When Aurivillius-phase Bi₂NbO₅F (#29) is calculated with r2SCAN shifted to the HSE06 gap, the static refractive index n(0) is 2.27, the electronic dielectric constant is 5.17, the refractive index at a wavelength of 589 nm is 2.35, the zero-frequency electronic birefringence Δn(0) is 0.127, the birefringence at a wavelength of 589 nm is 0.144 and the Abbe coefficient is 24.

We ran r2SCAN+rVV10 shifted to the HSE06 gap on C₁₂H₇BrN₂O₂S (#2) and found that its static refractive index n(0) is 1.86, its electronic dielectric constant is 3.47, its refractive index at a wavelength of 589 nm is 1.92, its zero-frequency electronic birefringence Δn(0) is 0.275, its birefringence at a wavelength of 589 nm is 0.302 and its Abbe coefficient is 19.

When Na3PuI6 (C2) is calculated with r2SCAN+rVV10 shifted to the HSE06 gap, the static refractive index n(0) is 1.85, the electronic dielectric constant is 3.40, the refractive index at a wavelength of 589 nm is 1.89, the zero-frequency electronic birefringence Δn(0) is 0.006, the birefringence at a wavelength of 589 nm is 0.007 and the Abbe coefficient is 28.

When Na₂CePrS₄ (#10) is calculated with r2SCAN shifted to the HSE06 gap, the static refractive index n(0) is 2.07, the electronic dielectric constant is 4.28, the refractive index at a wavelength of 589 nm is 2.13, the zero-frequency electronic birefringence Δn(0) is 0.109, the birefringence at a wavelength of 589 nm is 0.128 and the Abbe coefficient is 22.

When C₁₀H₁₈I₂O₄Sn (#15) is calculated with r2SCAN+rVV10 shifted to the HSE06 gap, the static refractive index n(0) is 1.73, the electronic dielectric constant is 2.99, the refractive index at a wavelength of 589 nm is 1.76, the zero-frequency electronic birefringence Δn(0) is 0.046, the birefringence at a wavelength of 589 nm is 0.050 and the Abbe coefficient is 30.

When C₅H₁₈N₂O₂₁Se₆V₃ (#1) is calculated with r2SCAN+U+rVV10 shifted to the HSE06 gap, the static refractive index n(0) is 1.78, the electronic dielectric constant is 3.18, the refractive index at a wavelength of 589 nm is 1.81, the zero-frequency electronic birefringence Δn(0) is 0.069, the birefringence at a wavelength of 589 nm is 0.073 and the Abbe coefficient is 41.

We ran r2SCAN shifted to the HSE06 gap on AgMgHg2F8 (P-1) and found that its static refractive index n(0) is 1.70, its electronic dielectric constant is 2.89, its refractive index at a wavelength of 589 nm is 1.75, its zero-frequency electronic birefringence Δn(0) is 0.148, its birefringence at a wavelength of 589 nm is 0.203 and its Abbe coefficient is 13.

When C₃₈H₁₈O₁₂S₂ (#2) is calculated with r2SCAN+rVV10 shifted to the HSE06 gap, the static refractive index n(0) is 2.02, the electronic dielectric constant is 4.07, the refractive index at a wavelength of 589 nm is 2.19, the zero-frequency electronic birefringence Δn(0) is 0.657, the birefringence at a wavelength of 589 nm is 0.869 and the direct absorption onset at α = 1 μm⁻¹ is 2.47 eV.

When Sc₂CrH₆ (#225) is calculated with r2SCAN shifted to the HSE06 gap, the static refractive index n(0) is 3.17, the electronic dielectric constant is 10.0, the refractive index at a wavelength of 589 nm is 3.45, the direct absorption onset at α = 1 μm⁻¹ is 1.49 eV, the calculated blueshift of the absorption onset from the bandgap is 0.05 eV and the direct absorption onset at α = 10 μm⁻¹ is 1.63 eV.

We ran r2SCAN+U+rVV10 shifted to the HSE06 gap on YAgMnCl6 (P-31c) and found that its static refractive index n(0) is 1.85, its electronic dielectric constant is 3.41, its refractive index at a wavelength of 589 nm is 1.88, its zero-frequency electronic birefringence Δn(0) is 0.020, its birefringence at a wavelength of 589 nm is 0.020 and its Abbe coefficient is 34.

We ran r2SCAN+rVV10 shifted to the HSE06 gap on C₂₂H₂₆Cl₂N₆Pd (#2) and found that its static refractive index n(0) is 1.80, its electronic dielectric constant is 3.23, its refractive index at a wavelength of 589 nm is 1.85, its zero-frequency electronic birefringence Δn(0) is 0.304, its birefringence at a wavelength of 589 nm is 0.352 and its Abbe coefficient is 23.

We ran r2SCAN+rVV10 shifted to the HSE06 gap on NpSbBr6 (C2) and found that its static refractive index n(0) is 2.05, its electronic dielectric constant is 4.19, its refractive index at a wavelength of 589 nm is 2.13, its zero-frequency electronic birefringence Δn(0) is 0.076, its birefringence at a wavelength of 589 nm is 0.091 and its Abbe coefficient is 18.